Within PET-OMat-S (machine-learned potential), the neutral Cu_i defect in calcium ruthenium oxide Ca2Ru3O8 (C2/m, no. 12) (26-atom cell, from the pure elements) is found to have an energy of formation of 1.52 eV. The neutral V_P defect in Ga2InPAs2 (Cm, no. 8) (36-atom cell, from the pure elements) was studied in DFT-r2SCAN, where its energy of formation equals 3.21 eV. The neutral V_O defect (next to 1 Ca and 3 In) in InCaO2Cl (C2/m, no. 12) (30-atom cell, from the pure elements) was studied in r2SCAN+rVV10, where its energy of formation equals 4.48 eV. Within r2SCAN+rVV10, the neutral He_i defect in CoBaS2O8 (C2/m, no. 12) (36-atom cell, from the pure elements) (remark: doubtful: it includes the strain energy of another functional's geometry) is found to have an energy of formation of 0.10 eV.